First-principles data

Q: What does LAK on r2SCAN geometries give for an In atom (neighbours O at 2.07, 2.08, 2.13, 2.17 and 2.31 Å; nearest metal Ga at 3.01 Å; 2.65 Å from the defect) at interstitial H (charge 0; as a hydroxyl; nearest metals Ga at 2.4 Å, Ga at 2.6 Å, In at 2.7 Å, In at 2.8 Å and Ga at 2.8 Å) in amorphous In-Ga mixed oxide with a molar In-to-Ga ratio of 1:1 (remark: not checked against measurements; a learned potential made the glass; the isotropic part lacks core polarization; this form is never the stable one in HSE06)?
A: The isotropic ¹¹⁵In hyperfine coupling is 315 MHz, the principal ¹¹⁵In hyperfine value (smallest in size) is 287 MHz, the principal ¹¹⁵In hyperfine value (middle in size) is 292 MHz and the principal ¹¹⁵In hyperfine value (largest in size) is 366 MHz.